Calculated properties

Crystal, Case, Method, Remark, ΔH(298 K) relative to separated reactants [kJ/mol]
pre-reactive complex in the gas-phase reaction of MoO2Br2 with HOSiH2OSiH2OH to give MoO2(OSiH2OSiH2OH)Br and HBr, singlet; second reactant: a molecular model of a pair of neighbouring silanols; surface modeled: silica, PBE0-D3(BJ)//ωB97X-D3(BJ), not checked against measurements, -61.4
pre-reaction adduct of MoOF4 with Si(OCH3)(OSiH3)3 on the gas-phase route to MoO(OSi(OSiH3)3)F3 + CH3F, singlet; second reactant: a molecular model of a methoxy group; surface modeled: silica, PBE0-D3(BJ)//ωB97X-D3(BJ), not checked against measurements, -68.9
the reactant complex of the gas-phase abstraction ScCl3 + SiCl3 → ScCl2 + SiCl4, doublet, PW6B95-D3(BJ)//ωB97X-D3(BJ), not checked against measurements, -67.7
post-reaction complex for the gas-phase silyl transfer AlH(CH3)2 + Si2Cl6 → Al(SiCl3)(CH3)2 + SiHCl3, singlet, r2SCAN-D4//ωB97X-D3(BJ), not checked against measurements, -51.3
reactant complex (RC) for the insertion reaction MoOCl3 + SiH2 → MoO(SiH2Cl)Cl2 in the gas phase, doublet, PW6B95-D3(BJ)//ωB97X-D3(BJ), not checked against measurements, -67.2
reactant complex of the gas-phase abstraction Ru(EtCp)2 + CH3 → Ru(cyclo[C(CH2CH2)CHCHCHCH])(EtCp) + CH4, doublet, ωB97M-V//ωB97X-D3(BJ), not checked against measurements, -5.1
the product complex of the gas-phase protolysis Rh(CH2CHCH2)3 + CH3CH(CH3)OH → Rh(CH3CH(CH3)O)(CH2CHCH2)2 + CH3CHCH2, singlet, ωB97M-V//ωB97X-D3(BJ), not checked against measurements, 6.4
post-reactive complex for SiCl3(CH2CH2CH3) + Si(O)(OSiH3)3 → SiCl3(CH2CHCH3) + Si(OH)(OSiH3)3 (gas phase), "doublet; second reactant: a molecular model of a non-bridging oxygen, which is an Si-O radical; surface modeled: silica", ωB97M-V//ωB97X-D3(BJ), not checked against measurements, -131.9
post-reactive complex in the gas-phase abstraction reaction of ReF6 with SiH3 to give ReF5 and SiH3F, triplet, ωB97M-V//ωB97X-D3(BJ), not checked against measurements; strong spin-orbit coupling is left out, -331.8
pre-reactive complex in the gas-phase reaction of MoOCl4 with SiH(OSiH3)3 to give MoH(O)Cl3 and SiCl(OSiH3)3, singlet; second reactant: a molecular model of a hydride; surface modeled: silica, PBE0-D3(BJ)//ωB97X-D3(BJ), not checked against measurements, -41.5
reactant complex of the gas-phase reaction Ru(C2H5)Cp(CO)2 + Si(OH)(OSiH3)3 → RuCp(OH)(CO)2 + Si(OSiH3)3(CH2CH3), singlet; second reactant: a molecular model of a lone silanol; surface modeled: silica, r2SCAN-D4//ωB97X-D3(BJ), not checked against measurements, -28.7
intermediate of the gas-phase ligand exchange NiCp2 + AlH3 → NiHCp + AlH2Cp, "triplet, with both the old and the new bonds", PW6B95-D3(BJ)//ωB97X-D3(BJ), not checked against measurements, -54.6